First-principles data

Q: What does DFT (r2SCAN) give for the defect pair of titanium and off-center chlorine, each replacing one ruthenium atom, in Ru in P63/mmc (96-site supercell, 3.50 Å apart, on lattice sites 3.79 Å apart, sharing 2 host neighbours, Cl beside 3 Ru)?
A: The change in the relaxation volume on pairing is 0.0 Å³, the largest displacement of a host atom is 0.08 Å, the Bader charge of Ti is 1.42 e, the shortest Ti-Ru distance is 2.65 Å, the displacement of Ti off the lattice site is 0.02 Å and the Bader charge of Cl is -0.47 e.